Simulation summary

compound, theory, result
CH2CC* on Al/Cu-terminated θ-CuAl2(101), rev-vdW-DF2, shortest bond from adsorbate C to surface Al 2.00 Å; shortest bond from adsorbate C to surface Cu 2.21 Å; longest C-C bond length within the adsorbate 1.45 Å; longest C-H bond length within the adsorbate 1.10 Å
CN adsorbed on the Al-terminated Ni2Al3(10-11) surface, rev-vdW-DF2, shortest bond from adsorbate C to surface Al 1.98 Å; shortest bond from adsorbate N to surface Al 1.91 Å; C-N bond length within the adsorbate 1.32 Å